Computed values

monoclinic HfTe2S6 in C2/m; r2SCAN+rVV10; density 4.75 g/cm³
cubic Sr3Rh4As4 in I-43m; r²SCAN; density 7.03 g/cm³
scheelite gadolinium niobate; r²SCAN (remark: elastically unstable); density 6.80 g/cm³
BaHf2F11 in Ibam; r²SCAN; density 4.71 g/cm³
La2MgVO6 in R-3; r2SCAN+U; density 6.26 g/cm³
AgInGeS3 in Cmcm; r²SCAN; density 4.99 g/cm³
Ba3BN3 in P4/mmm; r²SCAN (remark: elastically unstable); density 5.23 g/cm³
hexagonal Mn2Ru in P63/mmc; r²SCAN; density 9.11 g/cm³
tetragonal TaCoRh2 in P4/mmm; r²SCAN; density 13.3 g/cm³
monoclinic BaAgAuSiTe4 in C2; r2SCAN+rVV10 (remark: elastically unstable); density 6.37 g/cm³
orthorhombic Ca2Pd3Au4 in Fmmm; r²SCAN; density 11.6 g/cm³
monoclinic germanium(II) chloride in C2/c; r2SCAN+rVV10 (remark: elastically unstable); density 3.02 g/cm³
ThCr2Si2-type SrPd2Sb2 in I4/mmm; r²SCAN; density 7.59 g/cm³
orthorhombic SrBi2F11 in Ibam; r²SCAN; density 4.99 g/cm³
rhombohedral Mo3S3I in R-3; r²SCAN; density 5.80 g/cm³
AgNi(SO4)2 in C2/m; r2SCAN+U; density 4.12 g/cm³
Y2CoGa10 in I4/mmm; r²SCAN; density 6.57 g/cm³
NaTeF5 in Pnma; r²SCAN; density 3.83 g/cm³
tetragonal In8Bi in I4/mmm; r²SCAN; density 7.61 g/cm³
orthorhombic Ba6Bi6O17 in Immm; r²SCAN; density 7.76 g/cm³
hexagonal BaRh4B in P6/mmm; r²SCAN; density 9.50 g/cm³
TcBr3 in P63/mcm; r2SCAN+rVV10; density 5.06 g/cm³
tetragonal La5Rh2Ga in I4/mcm; r²SCAN (remark: elastically unstable); density 7.23 g/cm³
AlB2-type erbium disilicide; r²SCAN (remark: elastically unstable); density 6.69 g/cm³ [experiment: density = 7.31 g/cm³ (X-ray density)]